Calculated properties

When Zn3Ga3Te2SeI3 in P31m is calculated with HSE06+D3, the computed smallest direct gap is 1.921 eV.
When CaPtP in P6_3/mmc is calculated with DFT (r2SCAN), the volume is 20.0 Å³/atom.
When CdZn2Te3 in P3m1 is calculated with DFT (r2SCAN), the volume is 30.7 Å³/atom.
When TiNbV4 in F-43m is calculated with SevenNet-0 (machine-learned potential), the longitudinal speed of sound in a polycrystal is 5.924 km/s, the transverse speed of sound in a polycrystal is 2.384 km/s and the elastic Debye temperature is 325.9 K.
We ran optB88-vdW on LaPdCu2 in R3m and found that its density of states within about 0.2 eV of the Fermi level is 0.503 states/eV per atom and its mean Fermi velocity is 4.348 10⁵ m/s.
We ran DFT (PBEsol) on Sr2AgO4 in I4/mmm and found that its bulk modulus is 115 GPa.
We ran hybrid DFT (HSE06) on CsSbTe2 in R3m and found that its formation energy is -0.56 eV/atom.
When YMoN3 in Pmc2_1 is calculated with DFT (LDA) (remark: doubtful: it includes the strain energy of another functional's geometry), the formation energy is -1.24 eV/atom.
When ZrGaSe in P4/nmm is calculated with hybrid DFT (HSE06), the computed band gap is 0.00 eV.
We ran DFT (PBEsol) on gamma-silicon nitride in Fd-3m (sheared by +5.4% between the [001] and [110] axes) and found that its lowest optical phonon at the zone centre (negative if imaginary) is 300.4 cm⁻¹, its mean electronic relative permittivity is 5.344 and its long-wavelength refractive index (mean over directions) is 2.312. In experiments on unstrained Si3N4 (amorphous), the refractive index is 2.05 (298 K). In experiments on unstrained Si3N4 (phase not stated), the electronic permittivity is 4.
We ran DFT (r2SCAN) on MgZnS2 in P3m1 (uniaxial strain ∥ [1-100]: +3%, transverse dimensions constant) and found that its mean distance to the nearest neighbour is 2.383 Å, its shortest distance from S to its first shell of neighbours is 2.351 Å and its longest distance from S to its first shell of neighbours is 2.481 Å.
We ran DFT (PBEsol) on YInSc2Al2N6 in Cm (+4.5% shear strain between [001] and [010]) (remark: without LO-TO splitting) and found that its highest zone-center phonon is 665 cm-1.